At the harmonic transition-state theory on optB88-vdW//rev-vdW-DF2 level, the step N2H4* → NH2NH* + H* on p-cymene-precovered Ru(10-15) (0.6 p-cymene/nm²) (1.69 nm² cell, cymene: p-cymene) (remark: the same calculation in rev-vdW-DF2 missed its lab check on clean surfaces' barriers; the search may have missed a lower arrangement of the layer; any barrier to entering the layer is left out) shows a log10(sr) at 300 °C, with sr the reactive sticking coefficient without blocking by the layer of 0.0. According to harmonic transition-state theory on rev-vdW-DF2, *HCOOH → *HCOO + *H on PF3*-precovered Mo(110), 3.6 PF3* nm⁻² (1.12 nm² surface supercell) (remark: this method missed its lab check on clean surfaces' barriers; any barrier to entering the layer is left out) has a log10(sr) at 300 °C, with sr the reactive sticking coefficient without blocking by the layer of 0.0.